First-principles data

Crystal & Symmetry & System & measured & Functional & Remark & Surface energy σ [J/m^2] \\
\hline
hematite (Fe$_{2}$O$_{3}$) & - & (0001) surface plane, t$_{film}$ = 8.8 Å & Fe2O3 (R-3c): mean surface energy = 1.357 J/m² & LDA & doubtful: it includes the strain energy of another functional's geometry & 0.39 \\
α-quartz GeO$_{2}$ (0001) surface & - & t$_{film}$ = 9.5 Å & - & rigid-ion Morse (force field) & - & 1.22 \\
Nb₂WCN₂ & Amm2, no. 38 & (010) slab, 17.7 Å thick & - & PBE & - & 2.94 \\
YAlSi (100) surface & Cmcm, No. 63 & t$_{film}$ = 6.0 Å & - & PBE & doubtful: it includes the strain energy of another functional's geometry & 1.27 \\
ZrTiO4 & Pmn21 & (100) surface, 3.9 Å film & - & rigid-ion Morse (force field) & - & 0.83 \\
aragonite-type LaBO$_{3}$ (010) surface & - & t$_{film}$ = 10.2 Å & - & PBEsol & - & 1.31 \\
NiSi (001) surface & Pmmn, No. 59 & t$_{film}$ = 9.4 Å & - & rVV10 & doubtful: it includes the strain energy of another functional's geometry & 1.84 \\
orthorhombic NiGe & Pnma & (100) surface, 10.8 Å film & - & PBE & - & 1.70 \\
WTeO6 & R-3 & (10-10) surface, 7.3 Å film & - & PBEsol & - & 0.95 \\
HfCd (110) surface & P4/nmm, No. 129 & t$_{film}$ = 6.4 Å & - & r2SCAN+D3(BJ) & - & 1.84 \\
B20 RhGe (001) surface & - & t$_{film}$ = 4.8 Å & - & PBEsol & - & 1.30 \\
beta-Ga$_{2}$O$_{3}$ (100) surface & C2/m, No. 12 & t$_{film}$ = 17.9 Å & - & PBE & doubtful: it includes the strain energy of another functional's geometry & 0.39 \\